Computed values

We ran DFT-PBEsol on La4Ga2N5 (C2/m) and found that its ρ is 6.730 g/cm³, its mean nearest-neighbour (NN) spacing is 2.082 Å, its lattice parameter along the a axis is 13.69 Å, its cell parameter along the b axis is 3.619 Å, its unit cell dimension c is 9.904 Å and its cell angle beta (conventional cell) is 129.7 °.
We ran DFT-PBEsol on orthorhombic ordered SiZr0.5Ti0.5O4 (Pmm2, No. 25) and found that its ρ is 4.067 g/cm³, its mean nearest-neighbour (NN) spacing is 1.824 Å, its lattice parameter along the a axis is 2.921 Å, its cell parameter along the b axis is 3.580 Å, its unit cell dimension c is 12.62 Å and its mean Si-site bond distance (CN = 4) is 1.789 Å.
We ran DFT-PBEsol on TaNbC2 (C2) and found that its ρ is 11.26 g/cm³, its mean nearest-neighbour (NN) spacing is 2.217 Å, its lattice parameter along the a axis is 10.89 Å, its cell parameter along the b axis is 6.287 Å, its unit cell dimension c is 5.444 Å and its cell angle beta (conventional cell) is 109.5 °.
When tetragonal Ga2NP (P4/mmm, No. 123) is calculated with DFT-PBEsol, the ρ is 5.776 g/cm³, the mean nearest-neighbour (NN) spacing is 2.363 Å, the lattice parameter along the a axis is 3.350 Å, the unit cell dimension c is 4.725 Å and the mean Ga-site bond distance (CN = 6) is 2.367 Å.
When cubic potassium trifluoroferrate(II) (Pm-3m, No. 221) is calculated with DFT-PBE (remark: not the ground state), the ρ is 3.508 g/cm³, the mean nearest-neighbour (NN) spacing is 2.252 Å, the lattice parameter along the a axis is 4.159 Å and the mean Fe-site bond distance (CN = 6) is 2.079 Å. Experimentally, it has a = 4.122 Å (perovskite, 298 K, cubic).
When tetragonal La8O8STe3 (P4/mmm, No. 123) is calculated with DFT-PBEsol, the ρ is 6.549 g/cm³, the mean nearest-neighbour (NN) spacing is 2.582 Å, the lattice parameter along the a axis is 4.042 Å, the unit cell dimension c is 25.67 Å and the mean La-site bond distance (CN = 4) is 2.355 Å.
When hexagonal hafnium(III) nitride (P6_3mc, No. 186) (5 GPa) is calculated with DFT-PBEsol, the ρ is 11.40 g/cm³, the mean nearest-neighbour (NN) spacing is 2.081 Å and the minimum nearest-neighbour distance for Hf is 2.081 Å. In experiments on HfN (NaCl type, Fm-3m) at ambient pressure, the density is 13.8 g/cm³ (X-ray density).
We ran PBE+D3(BJ) on hexagonal PtSSe (P6_3mc, No. 186) and found that its ρ is 9.043 g/cm³, its mean nearest-neighbour (NN) spacing is 2.484 Å, its lattice parameter along the a axis is 3.486 Å, its unit cell dimension c is 10.68 Å and its mean Pt-site bond distance (CN = 6) is 2.503 Å.